Co₂MnGa [P4/mmm, #123], P4/mmm order with 67% unlike pairs by SOGGA (remark: doubtful: it includes the strain energy of another functional's geometry) → energy per atom referenced to the Fm3̄m atomic arrangement 46.41 meV atom⁻¹
ordered PbHf₀.₅Ti₀.₅O₃ [P4/mmm, #123], P4/mmm order with 33% unlike pairs by DFT-r2SCAN → energy per atom referenced to the Fm3̄m atomic arrangement 14.36 meV atom⁻¹
Ba₂InBiO₆ [P4/mmm, #123], P4/mmm order with 67% unlike pairs by MS0 → energy per atom referenced to the Fm3̄m atomic arrangement 13.79 meV atom⁻¹
Pt6CuSb [P4/mmm], P4/mmm order with 33% unlike pairs by DFT-HSE06 (remark: doubtful: it includes the strain energy of another functional's geometry) → energy per atom referenced to the Fm3̄m atomic arrangement 10.54 meV atom⁻¹
Ta₂CrFe [P4₂/mmc, #131] by revTPSS (remark: doubtful: it includes the strain energy of another functional's geometry) → energy per atom referenced to the Fm3̄m atomic arrangement 17.22 meV atom⁻¹
HfCo₂Sn [P4/mmm, #123] by DFT-PBEsol → energy per atom referenced to the Fm3̄m atomic arrangement 166.5 meV atom⁻¹
Rh₂AgGe [Pm3̄m, #221] by SCAN (remark: doubtful: it includes the strain energy of another functional's geometry) → energy per atom referenced to the Fm3̄m atomic arrangement -48.44 meV atom⁻¹
cesium sodium scandium chloride (Cs₂NaScCl₆) [P4/mmm, #123], P4/mmm order with 33% unlike pairs by MACE-MPA-0 (machine-learned potential) → energy per atom referenced to the Fm3̄m atomic arrangement 95.38 meV atom⁻¹